Calculated properties

Q: What does r2SCAN meta-GGA give for dinickel boride in #140?
A: The N(E) within ~0.2 eV of E_F is 0.575 states/eV per atom.

Q: What does WC give for NaCl-type lanthanum monotelluride (ε_biax = -4.5% in the (111) plane, all other strains zero)?
A: The N(E) within ~0.2 eV of E_F is 0.592 states/eV per atom and the average electron speed at the Fermi level is 7.125 10⁵ m/s.